DFT results

singly negative NV centre in zinc-blende SiC with a lattice strain of (+2, +2, +2)% and a nuclear spin bath of 0.53% ¹³C and 2.68% ²⁹Si by r2SCAN with broken-symmetry determinants => zero-spin state above the triplet 0.19 eV